Computed values

Formula  Space group  Functional  Result
NiPt  P$\bar{6}$m2  DFT-r2SCAN  V$_{zz}$(Pt) 6.44 ×10²¹ V/m²; η$_Q$(Pt) 0.00
δ-Ni$_2$Si(100)/antiperovskite K$_3$AuO(100) junction  -  r2SCAN+rVV10  shortest nearest-neighbor distance across the interface 1.67 angstrom; interfacial dipole energy 2.87 eV